Computed values

According to r2SCAN+rVV10, Ti_Ga in GaAlSb2 (P-4m2) (alloy with an ordered atomic arrangement) has a nearest-neighbour Ti–Sb distance, charge state +1 of 2.69 angstrom, a magnitude of the Ti displacement from its lattice site for defect charge +1 of 0.06 angstrom, a nearest-neighbour Ti–Sb distance, charge state 0 of 2.71 angstrom, a magnitude of the Ti displacement from its lattice site for defect charge 0 of 0.04 angstrom, a nearest-neighbour Ti–Sb distance, charge state -1 of 2.73 angstrom and a magnitude of the Ti displacement from its lattice site for defect charge -1 of 0.02 angstrom.